First-principles data

Compound & System & Functional & Remark & Zr-91 spin-dipolar hyperfine constant A$_{dip}$ (A∥ = A$_{iso}$ + 2A_dip) [MHz] \\
\hline
monoclinic zirconia & Ba$_{Zr}$ center, charge -1, spin 1/2, about C1 symmetry, nucleus: Zr with 7 O at 2.01 to 2.74 Å, 2.74 Å from the atom with the most spin & DD-PBE0 on HSE06 geometries & this charge is never the stable one; the isotropic part lacks core polarization & 0.29 \\